DFT results

[ωB97M-V//PBE0-D3(BJ)] gas-phase reaction La(dmae)3 → La(dmae)2 + dmae, dmae: 2-dimethylaminoethoxo (remark: not checked against measurements; the functionals disagree widely): reaction enthalpy for bond cleavage at 298 K = 529.8 kJ/mol, ΔG (298 K, 1 bar) = 468 kJ/mol, ΔG (500 K, 1 bar) = 422 kJ/mol, ΔG (700 K, 1 bar) = 378 kJ/mol
[r2SCAN-D4//PBE0-D3(BJ)] the gas-phase reaction SiF3(OMe) → SiF3 + OMe (remark: not checked against measurements): reaction enthalpy for bond cleavage at 298 K = 488.2 kJ/mol
[ωB97M-V//PBE0-D3(BJ)] gas-phase reaction MgCp(NEt2) → MgCp + NEt2 (remark: not checked against measurements): reaction enthalpy for bond cleavage at 298 K = 301.9 kJ/mol, ΔG (298 K, 1 bar) = 254 kJ/mol, ΔG (500 K, 1 bar) = 219 kJ/mol, ΔG (700 K, 1 bar) = 184 kJ/mol
[PBE0-D3(BJ)] the gas-phase reaction Si(iBu)F3 → SiF3 + iBu: reaction enthalpy for bond cleavage at 298 K = 395.8 kJ/mol, ΔS of reaction at T = 298 K and p = 1 bar = 187 J/(mol K)
[ωB97M(2)//PBE0-D3(BJ)] gas-phase reaction Sc(acac)3 → Sc(acac)2 + acac, acac: acetylacetonato (remark: not checked against measurements; the functionals disagree widely): reaction enthalpy for bond cleavage at 298 K = 496.1 kJ/mol
[CCSD(T)//PBE0-D3(BJ)] the gas-phase reaction HfCp2H2 → HfCp2H + H (remark: not checked against measurements): reaction enthalpy for bond cleavage at 298 K = 311.3 kJ/mol
[ωB97M-V//PBE0-D3(BJ)] gas-phase reaction SiCl4(CO) → SiCl4 + CO (remark: not checked against measurements; a ligand is only loosely held): reaction enthalpy for bond cleavage at 298 K = 1.6 kJ/mol, ΔG (298 K, 1 bar) = -23 kJ/mol, ΔG (500 K, 1 bar) = -44 kJ/mol, ΔG (700 K, 1 bar) = -65 kJ/mol
[r2SCAN-D4//PBE0-D3(BJ)] gas-phase reaction GaF(OH)2 → GaF(OH) + OH (remark: not checked against measurements): reaction enthalpy for bond cleavage at 298 K = 402.6 kJ/mol
[r2SCAN-D4//PBE0-D3(BJ)] the gas-phase reaction ReCp(C2Me2)(CO)2 → ReCp(C2Me2)(CO) + CO, C2Me2: 2-butyne (remark: not checked against measurements): reaction enthalpy for bond cleavage at 298 K = 176.9 kJ/mol
[ωB97M-V//PBE0-D3(BJ)] gas-phase reaction Sn(nPr)Cl3 → SnCl3 + nPr: reaction enthalpy for bond cleavage at 298 K = 277.6 kJ/mol, ΔG (298 K, 1 bar) = 222 kJ/mol, ΔG (500 K, 1 bar) = 182 kJ/mol, ΔG (700 K, 1 bar) = 142 kJ/mol
[ωB97M-V//PBE0-D3(BJ)] gas-phase reaction In(NMe2)(OH)2 → In(NMe2)(OH) + OH (remark: not checked against measurements): reaction enthalpy for bond cleavage at 298 K = 355.0 kJ/mol, ΔG (298 K, 1 bar) = 308 kJ/mol, ΔG (500 K, 1 bar) = 275 kJ/mol, ΔG (700 K, 1 bar) = 242 kJ/mol
[PBE0-D3(BJ)] gas-phase reaction MnCp(CO)2(PF3) → MnCp(CO)2 + PF3 (remark: this method missed its lab check; a ground state's spin is unsure): reaction enthalpy for bond cleavage at 298 K = 188.9 kJ/mol, ΔS of reaction at T = 298 K and p = 1 bar = 205 J/(mol K)
[ωB97M(2)//PBE0-D3(BJ)] gas-phase reaction IrCp(CO)(NMe3) → IrCp(NMe3) + CO (remark: not checked against measurements; a species has a lower, rearranged form): reaction enthalpy for bond cleavage at 298 K = 290.5 kJ/mol
[ωB97M(2)//PBE0-D3(BJ)] the gas-phase reaction Ru(OAc)3 → Ru(OAc)2 + OAc (remark: not checked against measurements): reaction enthalpy for bond cleavage at 298 K = 345.9 kJ/mol
[ωB97M-V//PBE0-D3(BJ)] gas-phase reaction ZrCl3(NH2) → ZrCl3 + NH2 (remark: not checked against measurements): reaction enthalpy for bond cleavage at 298 K = 414.5 kJ/mol, ΔG (298 K, 1 bar) = 374 kJ/mol, ΔG (500 K, 1 bar) = 346 kJ/mol, ΔG (700 K, 1 bar) = 320 kJ/mol
[ωB97M-V//PBE0-D3(BJ)] gas-phase reaction Cu(iPr-amd) → Cu + iPr-amd, iPr-amd: N,N'-diisopropylacetamidinato (remark: not checked against measurements): reaction enthalpy for bond cleavage at 298 K = 268.5 kJ/mol, ΔG (298 K, 1 bar) = 229 kJ/mol, ΔG (500 K, 1 bar) = 201 kJ/mol, ΔG (700 K, 1 bar) = 173 kJ/mol